Simulation summary

InSb (110) surface, otherwise clean, reaction PH3(g) + Cl* → PH2* + HCl(g) (exchange with a surface group; the molecule's H atom bonds to the surface group's Cl atom, and the rest of the molecule stays on the surface) at a surface In atom, H on an adjacent Sb, 1.80 nm² surface cell
functional: r2SCAN+rVV10
zero-point correction to the adsorption energy before reaction: 0.07 eV
zero-point correction to the reaction energy (from the separated reactants to the separated products): -0.03 eV

a-Al2O3/a-In3GaZn2O8 stack, O atom (bonded to 1 H at 0.99 Å, 1 Al at 1.99 Å, 1 Zn at 2.07 Å and 1 In at 2.39 Å; bonded to the added H; 0.7 Å into the amorphous In3GaZn2O8 from the interface) at an In vacancy with added 2 H (charge +1; 1.5 Å into the amorphous In3GaZn2O8 from the interface) in a stack
functional: HSE06 ΔSCF
remark: atoms' shifts narrowly missed their lab check; one small model of the interface; includes a wider rearrangement of the stack
core-level O 1s binding-energy shift (relative to the same atom without the defect): 1.80 eV

GdScO3 perovskite, single-domain (110) film, -2% biaxial epitaxial strain, Pnma, apc ≤ bpc, at 0 K and constant strain
functional: PBEsol
remark: not checked against measurements
lowest principal static permittivity: 23.0
middle principal static permittivity: 27.4
highest principal static permittivity: 27.7

Ga–O bond cleavage in the gallium silicate cluster model Ga(OH)2(H2O)–OSi(OH)3 by HF with H3O⁺ in aqueous solution, 1 M pre-complexed etchant, +3 explicit H2O, new metal-ligand bond forms first
functional: ωB97M-V/SMD//B3LYP-D4
remark: this method missed its lab check; the change with temperature is unreliable; the metal has fewer neighbors than in many solids, so may react far more easily than its film; the metal may hold too few waters; ωB97M-V's barriers on metals are below measured ones; forms with a further bridge, which can be much lower, were left out
Gibbs energy barrier at 80 °C (largest rise from the reactants or any minimum reached first): 46.6 kJ/mol
log10 of the Eyring rate per bond in s⁻¹ (80 °C, 1 mol/L of preassociated etchant): 6.0

gas-phase protolysis Ti(N(CH3)2)2Cl2 + CH3OH → Ti(N(CH3)2)2(CH3O)Cl + HCl
functional: ωB97X-D3(BJ)
activation entropy at 298 K and 1 bar (from separated reactants, singlet path): -167.8 J/(mol K)
zero-point contribution to the activation enthalpy (from separated reactants, singlet path): -9.8 kJ/mol

the reaction H2O2* → OOH* + H* on Mo(110) precovered with 2.3 (EtCp) per nm², 1.75 nm² cell
functional: harmonic transition-state theory on r2SCAN+rVV10//rev-vdW-DF2
remark: the same calculation in rev-vdW-DF2 missed its lab check on clean surfaces' barriers; any barrier to entering the layer is left out; only an estimate, as no saddle converged; may be too fast, as any rise to the separated fragments isn't counted
log10 of the reaction probability per collision from the gas (300 °C, if the layer doesn't block it): 0.0

aluminum nitride (AlN), Ge(Al)–Ge(Al) pair, charge -1, spin 1/2, about Cs symmetry, nucleus: Ge with 4 N at 1.88 to 2.01 Å, part of the defect and with the most spin
functional: PBEsol on HSE06 geometries
remark: this charge is never the stable one
quadrupole coupling eQVzz/h of ⁷³Ge: -29.4 MHz
net spin on the atom (in its Voronoi cell): 0.253 electrons

Ge(100)-(2×1), with one H on each dimer atom, after adsorbing 18.8 O per nm², 1.28 nm² cell
functional: rev-vdW-DF2//r2SCAN+rVV10
remark: a rebuilt layer, which a real surface needn't reach; r2SCAN+rVV10 missed its lab check on level shifts
shift of the vacuum level from the unmodified surface (against the potential deep in the slab): 1.64 eV

IrAl [Pm-3m], vanadium diffusing by the vacancy mechanism, substituting for Ir, as a complex with a vacant Ir site
functional: RPBE on r2SCAN geometries
remark: not checked against measurements
solute-vacancy binding energy (positive if they attract): 0.05 eV

CH2NH adsorbed on the Al/Ru-terminated RuAl(110) surface
functional: RPBE//rev-vdW-DF2
remark: the same calculation in rev-vdW-DF2 missed its lab check on binding energies
harmonic free energy of adsorption at 10 Pa (200 °C): 0.26 eV
harmonic free energy of adsorption at 10 Pa (300 °C): 0.53 eV
harmonic free energy of adsorption at 10 Pa (400 °C): 0.80 eV

ruthenium monosilicide (RuSi) [Pm-3m], Ge(Ru), Δμi ≤ 0 and vacancy E_f ≥ 0 as the only bounds on the rich limits, no limits from other compounds
functional: PBEsol on r2SCAN geometries
remark: not checked against measurements; may not be converged with the cell's size
solution energy (Ru-rich, Ge from bulk Ge): 4.15 eV
solution energy (Si-rich, Ge from bulk Ge): 3.23 eV

reaction Ir(cod)(Cp)* + O* → Ir(cod)* + cyclo[CH(O)CHCHCHCH]* on Ir(211), cod: 1,5-cyclooctadiene
functional: harmonic transition-state theory on optB88-vdW//rev-vdW-DF2
remark: the same calculation in rev-vdW-DF2 missed its lab check on barriers; an adsorbate's ring lies on the surface, and has nearly left its metal; the saddle is only one stage's, and another may be higher; the barrier may be far too high, as the path may not begin at the reactant's lowest pose; DFT didn't follow the whole path
log10 of the forward rate constant in s⁻¹ (200 °C, per site at unit coverages): -15.6
log10 of the forward rate constant in s⁻¹ (300 °C, per site at unit coverages): -10.8
log10 of the forward rate constant in s⁻¹ (400 °C, per site at unit coverages): -7.4

amorphous phase of TeO2, reaction Te-O + H2O → Te-OH + H-O of one molecule with one Te-O bond, attack on Te bonded to 3 O, cleaving one 1.88 Å bond to O that bridges 2 Te at 129°, site chosen for low product energy
functional: PBE0-D3(BJ) on r2SCAN+rVV10 geometries
remark: a learned potential made the glass; the molecule splits at another bond first; the attacked bond doesn't fully break
theoretical gap of the cell at Γ (in the product): 4.49 eV

amorphous Y2Si2O7, reaction Y-O + NH3 → Y-NH2 + H-O of one molecule with one Y-O bond, at the bond with the lowest transition state found
functional: PBE0-D3(BJ) on r2SCAN+rVV10 geometries
remark: barely checked against measurements; a learned potential made the glass; probably about 0.2 eV too low, to judge by coupled cluster on molecules; the search is unsure in glasses with a metal; the attacked bond doesn't fully break
activation barrier (from the molecule's lowest state beside the bond): 0.62 eV

hydroxylated α-Al2O3(0001) slab carrying 15.3 bridging OH groups per square nanometer of surface, O atom (in C4H10AlO3; bonded to O and C; accepting an H bond from O) of the adsorbed product of the step O-AlEt2* + O3 → O-AlEt(CH2CH2-OOOH)* (earlier: AlEt3 monomer binds at O-H and loses Et as C2H6), at a coverage of 0.73/nm²
functional: r2SCAN ΔSCF on r2SCAN+rVV10 geometries
remark: not checked against measurements; the product may have lower forms
initial-state part of the O 1s shift (relative to O bonded to O in gaseous O3): -1.82 eV

monoclinic zirconia [P21/c], Ru(Zr), charge -3, spin 1/2, about C1 symmetry, nucleus: O with 2 Zr at 1.92 to 2.00 Å, 2.89 Å from the atom with the most spin
functional: DD-PBE0 on HSE06 geometries
remark: this charge is never the stable one; the sign means little, as η is near 1
quadrupole coupling eQVzz/h of ¹⁷O: 1.28 MHz

polar orthorhombic hafnium oxide [Pca21], Fe(i)
functional: DD-RSH-CAM
remark: a lower state may be missing; the carriers may be the host's own; a charge may not be stable; a further charge may be stable; this method missed its lab check
highest stable charge: 6 e

free-standing ZrO2 slab (parent phase: monoclinic P21/c, orientation: (001), cation layers: 6), 1 Sr_Zr and 1 V_O in a bare 2×1 cell of 54 Å², dopants in the first subsurface cation layer
functional: r2SCAN on r2SCAN+rVV10 geometries
remark: not checked against measurements
solution energy (taking up rock-salt SrO and giving off monoclinic ZrO2): 0.294 eV per Sr
change on doping in the vacuum-level step (face near the dopants minus far face): -1.02 eV

magnesium oxide (MgO), N(O)–N(O) pair, charge +3, C2v symmetry, local vibrational mode: the highest of 2, mainly a stretch of N-N
functional: r²SCAN
remark: its lab check passed, but had no case like this
isotope shift of the harmonic wavenumber (¹⁵N in place of ¹⁴N at both of the defect's N): -62.0 cm-1

As substituting for Si at the coincidence interface of Si-terminated CoSi2(111) with N-terminated wurtzite AlN(000-1), one solute atom per 1.10 nm², matched at 9:13 surface cells, rotated by 13.9°, AlN strained by 0.7% and 0.7%
functional: PBEsol
remark: the same calculation in r2SCAN missed its lab check; an idealized interface, with no sites tried inside the AlN; the conductor would break within itself first
Rice-Wang change in the work of separation per solute atom (negative if embrittling) (solute on the CoSi2 fracture surface): -0.94 eV

substitutional gallium (Ga_Hf) near the interface in an amorphous HfO2-on-InGa3Zn2O8 stack, both layers amorphous, a-HfO2 side, 5.8 Å from interface 2, site with 7 O nearest neighbors
functional: TASK
remark: one site in one model; a metastable level in HSE06; the glass itself may hold the carrier; involves a charge at which the stack's own anions bond to each other; the same calculation in HSE06 missed its lab check
transition level above valence band of amorphous InGa3Zn2O8 (+1/0): 0.69 eV

reaction NiCp(NO)* → Ni(cyclo[CCHCHCHCH])(NO)* + H* on Si-terminated NiSi2(111) precovered with 5.2 I per nm², 1.15 nm² surface supercell
functional: harmonic transition-state theory on r2SCAN+rVV10//rev-vdW-DF2
remark: the same calculation in rev-vdW-DF2 missed its lab check on clean surfaces' barriers; may be too fast, as any rise to the separated fragments isn't counted
log10 of the reaction probability per collision from the gas (300 °C, if the layer doesn't block it): -6.7

HfCp2Me2 adsorbed on bare θ-TaN(0001), ending in Ta, molecularly adsorbed at 1.12 per nm²
functional: r2SCAN+rVV10
remark: partly dissociated, with a bond stretched by over 18%; the surface is metastable, as it has a lower form; at best metastable, as a reacted form is lower in r2SCAN+rVV10
deformation energy of the surface: 0.28 eV
deformation energy of the adsorbate: 11.14 eV
interaction energy of the deformed adsorbate and surface: -15.29 eV
nonlocal dispersion term of the adsorption energy: -1.32 eV

rhombohedral perovskite lanthanum aluminate, V(La), overall spin moment 1 μB when the defect charge is -2, 0 μB when it is -3
functional: HISS
remark: such values missed their lab check
vertical emission energy if radiative (electron capture at charge -2): 3.36 eV
vertical photoionization energy (hole release from charge -2): 2.80 eV

one Cs adatom on freestanding monolayer h-BN with a ring vacancy of six atoms
functional: RPBE on r2SCAN+rVV10 geometries
remark: not checked against measurements; leaving the opening costs more
barrier to pass through the sheet from where it lands: 0.41 eV

amorphous SiO2 surface with OH at an areal density of 4.1 nm⁻², C atom (in C6H16N2Zr; bonded to 3 H and C; one of 2 alike) of the adsorbed product of the step O-H* + O-Zr(NEtMe)3* → (O)2Zr(NEtMe)2* + HNEtMe (earlier: Zr(NEtMe)4 binds at O-H and loses NEtMe as HNEtMe), at a coverage of 0.69/nm²
functional: HSE06 ΔSCF on r2SCAN+rVV10 geometries
remark: not checked against measurements; one small patch, and a learned potential made the glass; the surface is metastable, as it has a lower form; the product may have lower forms
core-level C 1s binding-energy shift (relative to C bonded to 3 H and C in gaseous Zr(NEtMe)4): -0.04 eV

H-covered Si(111) with one adatom bound to each topmost Si, etch step (*Si)Si(OH)3 + H(g) → *Si• + SiH(OH)3(g) (H• breaking the last Si-Si back bond), 1.15 nm² supercell
functional: RPBE//r2SCAN+rVV10
remark: not checked against measurements
adsorption energy before reaction (negative if bound): 0.03 eV
reaction energy (from the separated reactants to the separated products): -1.47 eV
reaction energy (from the separated reactants to the adsorbed products, before desorption): -1.28 eV
desorption energy of the gaseous product: -0.19 eV

monoclinic HfO2(010) between TiN(001) electrodes, O atom (bonded to 1 Al at 1.77 Å, 1 Hf at 1.99 Å and 1 Ti at 2.04 Å; bonded to the added Al; 2.0 Å into the monoclinic HfO2(010) from the electrode's outer plane) at Al on Hf's site (3.3 Å into the monoclinic HfO2(010) from the electrode's outer plane) in a stack
functional: r2SCAN ΔSCF
remark: atoms' shifts narrowly missed their lab check; one small model of the interface; the stack has a lower, rebuilt form; the shift's zero is unsure by a few tenths of an eV
core-level O 1s binding-energy shift (relative to the mean line 3 to 5.5 Å from the metal in the monoclinic HfO2(010) without the defect): -0.59 eV

silicon carbodiimide nitride (Si2CN4) [Aea2], Bi(Si)
functional: HSE06
remark: spin-orbit coupling matters here, and is left out; the carriers may be the host's own; a charge may not be stable; the host's gap may be too narrow; this method missed its lab check
transition level above valence band (+1/0): 0.79 eV
transition level below conduction band (+1/0): 4.99 eV
transition level above valence band (-1/-2): 5.14 eV
transition level below conduction band (-1/-2): 0.64 eV

sphalerite-structure ZnO:(Na,Sc) with 25 at.% Na and 25 at.% Sc relative to all cations, fully relaxed Zn24Na12Sc12O48 supercell, one special quasi-random structure
functional: r2SCAN+rVV10
remark: not checked against measurements
lattice constant a: 4.712 Å

gas-phase dissociative ionization e⁻ + SiMe2(OtBu) → SiMe2⁺ + OtBu + 2 e⁻
functional: CCSD(T)//ωB97X-D3(BJ)
remark: not checked against measurements
thermochemical threshold energy at 0 K: 11.69 eV

amorphous indium gallium zinc oxide with an atomic ratio of In:Ga:Zn = 1:3:2, Ga atom (neighbours O at 1.83, 1.83 and 1.94 Å; H at 1.55 Å; nearest metal Zn at 2.78 Å; 1.55 Å from the defect) at interstitial H (charge -1; as H on metal; nearest metals Ga at 1.6 Å, Zn at 2.3 Å, Zn at 2.4 Å, Ga at 2.7 Å and Zn at 3.1 Å)
functional: HSE06 on r2SCAN geometries
remark: such values missed their lab check; a learned potential made the glass; usually not the lowest form at this charge
quadrupole coupling C_Q of ⁷¹Ga: 23.7 MHz
field-gradient asymmetry η: 0.64